According to r2SCAN+rVV10, a free-standing (100) film of 7 cation layers cut from body-centred tetragonal (P42/mnm) AlN (indexed with a = 5.3 Å, b = 5.3 Å, c = 3.1 Å, no adsorbates) (remark: not checked against measurements) has an effective coordination number in cation layer 1 (counted from the surface, mean of both faces) of 3.4, an effective coordination number in cation layer 2 (counted from the surface, mean of both faces) of 3.9, an effective coordination number in cation layer 3 (counted from the surface, mean of both faces) of 4.0 and an effective coordination number in cation layer 4 (counted from the surface, mean of both faces) of 4.0.
According to transition-state theory on r2SCAN+rVV10, the reaction Ru(tmm)(CO)3 → Ru(tmm)(CO)2* + CO (Ru(tmm)(CO)3 = tricarbonyl(trimethylenemethane)ruthenium) at a full inhibitor layer of bis(dimethylamino)dimethylsilane (bound by SiMe2(NMe2)2 + H* → SiC4H12N* + C2H7N; 2.3 per nm²), less one molecule per cell, on hydroxylated monoclinic ZrO2 (-111) surface with a bridging OH density of 4.5 nm⁻² (1.33 nm² slab cell, gas phase at 10 Pa) (remark: not checked against measurements; an unconfirmed saddle; with estimated vibrations) has a log10 of the net rate per site in s⁻¹, ignoring competing reactions (150 °C) of -7.7, a log10 of the net rate per site in s⁻¹, ignoring competing reactions (250 °C) of -6.3 and a log10 of the net rate per site in s⁻¹, ignoring competing reactions (350 °C) of -5.3.
At the r2SCAN+rVV10//rev-vdW-DF2 level, the CH3O(ads) layer on HfSi(210) (Si-term., b < c < a) (simulation cell of 1.07 nm² in the surface plane) (remark: not checked against measurements; the surface itself rearranges; at best metastable in rev-vdW-DF2) shows a mean formation energy per adsorbate (10.3 per nm², against CH4(g), H2O(g) and H2(g)) of 0.27 eV.
According to r2SCAN, Mo substituting for Nb in ferroelectric LiNbO3 in R3c has a distance from the Mo atom to its nearest neighbour, O (charge 0) of 1.79 Å, a displacement of the Mo atom from the lattice site (charge 0) of 0.06 Å, a distance from the Mo atom to its nearest neighbour, O (charge -1) of 1.91 Å, a displacement of the Mo atom from the lattice site (charge -1) of 0.09 Å, a distance from the Mo atom to its nearest neighbour, O (charge -2) of 2.01 Å and a displacement of the Mo atom from the lattice site (charge -2) of 0.14 Å.